DFT results

Within PBEsol, Ni2CoAl4 [P4/mmm] is found to have a minimum optical phonon frequency ω_min at the Γ point (imaginary modes negative) of 171.2 cm^-1. A 2D sheet of zinc chloride (+0.75% equibiaxial in-plane strain) was studied in PET-OMAD-S (machine-learned potential), where its minimum optical phonon frequency ω_min at the Γ point (imaginary modes negative) equals 119.7 cm^-1.